First-principles data

MoGeO$_{2}$ in #166, under uniaxial strain of -2% in the [11-20] direction by PBEsol+DMFT => largest lasting moment of a d shell in the paramagnet 0.101 μB, largest instantaneous moment of a d shell 1.631 μB, mass enhancement of the quasiparticles 1.122
B2 CoFe, -2% equibiaxial strain in (111) by PBEsol+DMFT => largest lasting moment of a d shell in the paramagnet 2.341 μB, largest instantaneous moment of a d shell 2.634 μB
Ba2CrVSO5 in I4mm, on the lattice of Ba2CrNbSO5 by PBEsol+DMFT => largest lasting moment of a d shell in the paramagnet 3.013 μB, largest instantaneous moment of a d shell 3.190 μB
rutile-type ruthenia, +1.12% shear, axes [100] and [001] by PBEsol+DMFT => largest lasting moment of a d shell in the paramagnet 0.663 μB, largest instantaneous moment of a d shell 1.664 μB, mass enhancement of the quasiparticles 1.685
Fe4CoNi in P2/m by PBEsol+DMFT => largest lasting moment of a d shell in the paramagnet 1.985 μB, largest instantaneous moment of a d shell 2.450 μB
PdSeO$_{3}$ (palladium(II) selenite) in #11, -1.6% equibiaxial strain in (001) by PBEsol+DMFT => largest lasting moment of a d shell in the paramagnet 0.020 μB, largest instantaneous moment of a d shell 0.789 μB
VNb2 in I4/mmm, on the lattice of VW2 by PBEsol+DMFT => largest lasting moment of a d shell in the paramagnet 0.310 μB, largest instantaneous moment of a d shell 1.858 μB, mass enhancement of the quasiparticles 1.199
Rh$_{3}$Si in #123 by PBEsol+DMFT => largest lasting moment of a d shell in the paramagnet 0.346 μB, largest instantaneous moment of a d shell 1.312 μB, mass enhancement of the quasiparticles 1.311
CdZrNi$_{2}$ in #123 by PBEsol+DMFT => largest lasting moment of a d shell in the paramagnet 0.068 μB, largest instantaneous moment of a d shell 0.997 μB, mass enhancement of the quasiparticles 1.218
HfNi$_{5}$ in #65 by PBEsol+DMFT => largest lasting moment of a d shell in the paramagnet 0.150 μB, largest instantaneous moment of a d shell 1.020 μB, mass enhancement of the quasiparticles 1.603
RuSe$_{2}$ (ruthenium diselenide) in #12 by PBEsol+DMFT => largest lasting moment of a d shell in the paramagnet 0.049 μB, largest instantaneous moment of a d shell 1.495 μB
RhSbSe in P213, at 10 GPa by PBEsol+DMFT => largest lasting moment of a d shell in the paramagnet 0.000 μB, largest instantaneous moment of a d shell 1.143 μB
CuSc2CrO6 in C2/m by PBEsol+DMFT => largest lasting moment of a d shell in the paramagnet 2.006 μB, largest instantaneous moment of a d shell 2.361 μB
W$_{2}$Ti$_{2}$S$_{7}$Se in #156, -1.5% equibiaxial strain in (0001) by PBEsol+DMFT => largest lasting moment of a d shell in the paramagnet 0.050 μB, largest instantaneous moment of a d shell 1.507 μB, mass enhancement of the quasiparticles 1.074
RbCo$_{2}$P$_{2}$ in #139, fixed CsCo$_{2}$P$_{2}$ cell by PBEsol+DMFT => largest lasting moment of a d shell in the paramagnet 0.108 μB, largest instantaneous moment of a d shell 1.397 μB, mass enhancement of the quasiparticles 1.215
Pt$_{2}$Rh$_{3}$Au$_{4}$ in #42 by PBEsol+DMFT => largest lasting moment of a d shell in the paramagnet 0.362 μB, largest instantaneous moment of a d shell 1.294 μB, mass enhancement of the quasiparticles 1.306
Ta$_{2}$W$_{2}$Ru in #69 by PBEsol+DMFT => largest lasting moment of a d shell in the paramagnet 0.131 μB, largest instantaneous moment of a d shell 1.510 μB, mass enhancement of the quasiparticles 1.070
MoFe2Si in I4/mmm by PBEsol+DMFT => largest lasting moment of a d shell in the paramagnet 0.917 μB, largest instantaneous moment of a d shell 1.853 μB, mass enhancement of the quasiparticles 2.529
YRu in #221 by PBEsol+DMFT => largest lasting moment of a d shell in the paramagnet 0.105 μB, largest instantaneous moment of a d shell 1.438 μB, mass enhancement of the quasiparticles 1.127
CaMoAsO$_{6}$ in #149 by PBEsol+DMFT => largest lasting moment of a d shell in the paramagnet 0.655 μB, largest instantaneous moment of a d shell 1.633 μB, mass enhancement of the quasiparticles 2.032
NbRu$_{5}$ in #189 by PBEsol+DMFT => largest lasting moment of a d shell in the paramagnet 0.126 μB, largest instantaneous moment of a d shell 1.714 μB, mass enhancement of the quasiparticles 1.185
MgMoAu$_{2}$ in #123 by PBEsol+DMFT => largest lasting moment of a d shell in the paramagnet 0.189 μB, largest instantaneous moment of a d shell 1.831 μB, mass enhancement of the quasiparticles 1.124
Ti$_{2}$Cu in #139 by PBEsol+DMFT => largest lasting moment of a d shell in the paramagnet 0.096 μB, largest instantaneous moment of a d shell 1.671 μB, mass enhancement of the quasiparticles 1.126
Zr$_{5}$MoC$_{2}$N$_{4}$ in #187 by PBEsol+DMFT => largest lasting moment of a d shell in the paramagnet 0.183 μB, largest instantaneous moment of a d shell 1.675 μB, mass enhancement of the quasiparticles 1.072